O4Ti2Zn (Cmcm, #63)
functional: r²SCAN
E_f: -2.68 eV atom⁻¹

RaSSrTe (R3m, #160)
functional: r²SCAN
E_f: -2.15 eV atom⁻¹

Cr3Al2B2 (Cmmm)
functional: PET-OMat-S (machine-learned potential)
remark: not the ground state
E_f: -0.34 eV atom⁻¹

CdPbSTe (R3m, #160)
functional: HSE06
E_f: -0.47 eV atom⁻¹